Computed values

Within r²SCAN, the 197Au Mössbauer spectrum of Y3Mg3IrCuAu (P-6) is found to have a quadrupole splitting (Au) of 1.62 mm/s, a field gradient Vzz (Au) of 15.3 ×10²¹ V/m² and a field gradient's asymmetry (Au) of 0.00.
Within r²SCAN, MoRuRhIr (Pmmm) is found to have a quadrupole coupling size (Ir) of 60.6 MHz and a highest NQR line (Ir) of 30.6 MHz.
Mo<sub>2</sub>NiIr (Pmm2) was studied in r²SCAN (remark: metallic, and in good metals electrons carry most of the heat), where its electronic thermal conductivity by Wiedemann Franz at 300 K equals 43 W/(m K), its bulk over shear modulus equals 2.14, its longitudinal sound speed equals 5.99 km/s, its transverse sound speed equals 3.21 km/s, its mean sound speed equals 3.59 km/s, its Debye temperature equals 444 K and its minimum lattice thermal conductivity equals 1.2 W/(m K).
A Mn atom occupying an As lattice site in PbAs<sub>2</sub>O<sub>6</sub> (P-31m) (in the growth environment that most promotes this defect) was studied in r2SCAN with HSE06 band edges (remark: further charges may be stable), where its formation energy with Fermi level at valence band top (charge 0) equals 1.30 eV.
Interstitial W in La2W2O9 (P-1) was studied in r2SCAN with HSE06 band edges, where its transition level above valence band (+1/0) equals 3.73 eV and its transition level below conduction band (+1/0) equals 0.76 eV.
Within r2SCAN+rVV10, Cs<sub>2</sub>NbAt<sub>2</sub>Br<sub>4</sub> (I4/mmm) is found to have a magnetisation of 0.034 T.
MnFe2 (I41/amd) was studied in r2SCAN + spin-orbit coupling, where its magnetic anisotropy constant equals -2.42 MJ/m³ and its magnetic anisotropy energy equals -0.19 meV per magnetic atom.
Cr2GeC (R-3m) was studied in r2SCAN + spin-orbit coupling, where its magnetic anisotropy constant equals -0.25 MJ/m³ and its magnetic anisotropy energy equals -0.038 meV per magnetic atom.
NiSnOS (P-1) was studied in r²SCAN, where its sizes of spin moments (with spin-orbit coupling, Ni) equals 1.29 μB.
MgHg<sub>4</sub>S<sub>5</sub> (I-4m2) was studied in HSE06 + spin-orbit coupling, where its undoped Seebeck coefficient (a, 600 K) equals -562 μV/K, its undoped Seebeck coefficient (a, 900 K) equals -366 μV/K, its undoped Seebeck coefficient (c, 600 K) equals -744 μV/K and its undoped Seebeck coefficient (c, 900 K) equals -508 μV/K.
Ba<sub>2</sub>SrAs (R3m) was studied in r2SCAN+rVV10, where its mean Bader basin volume (Ba) equals 38.0 Å³, its mean Bader basin volume (Sr) equals 89.9 Å³ and its mean Bader basin volume (As) equals 46.7 Å³.
Within HSE, Ru on Hf's site in amorphous Hf2Si2O5N2 (mean over sites) (remark: this method failed its lab check in oxides; a learned potential made the glass) is found to have a transition level above valence band (+1/0) of 0.80 eV, a transition level below conduction band (+1/0) of 3.59 eV, a transition level above valence band (0/-1) of 1.85 eV, a transition level below conduction band (0/-1) of 2.53 eV, a transition level above valence band (-1/-2) of 2.99 eV and a transition level below conduction band (-1/-2) of 1.39 eV.